At the DFT-HSE06 level, the nitrogen-vacancy pair (N_O–V_O) in β-Ga₂O₃ shows a net spin moment (charge +3) of 0 μB, a net spin moment (charge +2) of 1 μB, a net spin moment (charge +1) of 0 μB and a net spin moment (charge -1) of 0 μB. At the DFT-r2SCAN level, the (100) surface plane of sodium palladium chloride Na₂PdCl₄ (P4/ncc, tetragonal) (Cl-terminated, with Na beneath, from the bulk band edges) shows an electron affinity of 3.89 eV.